1. Mg2Cu(133) surface (Fddd, no. 70): DFT-r2SCAN work function 3.82 eV
2. Zn2Hf5N4 (P63/mmc, no. 194): DFT-r2SCAN E_compound − E_competing phases 63 meV/atom
3. Cu3Rh2IrO6 (C2/m, no. 12): DFT-r2SCAN volume per atom 11.9 A^3/atom
4. La3CAs(101) surface (Pnma, no. 62): DFT-r2SCAN γ_surf 0.74 J m⁻²
5. Ta7B2C6 (P-3m1, no. 164): DFT-r2SCAN total magnetic moment per atom 0.00 μ_B/atom
6. CoNb4S9 (Cm): r2SCAN+rVV10 highest magnetic moment on any atom 1.43 Bohr magnetons, spontaneous magnetization 0.00 T, unsigned degree of spin polarisation at EF 0.00 %, energy of the lowest non-ferromagnetic order relative to the ferromagnetic state -5 meV per magnetic atom
7. Ta31CuC32 (Pm-3m, no. 221), spin polarisation off: DFT-r2SCAN volume per atom 11.1 A^3/atom
8. YBi22CuAl8O48 (Pm, no. 6): r2SCANh ΔEf -1.75 eV atom⁻¹
9. HfNi4As2 (P42/mnm), (211) surface, no spin: DFT-r2SCAN work function 4.57 eV
10. CuAgAl (P4/nmm), (001) surface: DFT-r2SCAN γ_surf 1.21 J m⁻²
11. LiCu3S2 (Pn-3m): DFT-HSE06 theoretical Eg 1.11 eV
12. BaYS2 (R-3m, no. 166): DFT-r2SCAN ΔEf -2.33 eV atom⁻¹
13. Li2PdH2 (I4/mmm, no. 139): DFT-r2SCAN density ρ 4.15 g/cm3, E_compound − E_competing phases -26 meV/atom, cohesive energy Ec 2.85 eV atom⁻¹, D(EF) 0.07 per eV per atom
14. PrB2C2 (P4/mbm, no. 127): DFT-r2SCAN (remark: 4f moments left out) total magnetic moment per atom 0.00 μ_B/atom
15. Li5Ga4Al11O10N10 (Pmc21, no. 26): DFT-HSE06 ΔEf -1.97 eV atom⁻¹
16. Na6(BO4)(BO3) (Pc, no. 7): DFT-HSE06 theoretical Eg 4.80 eV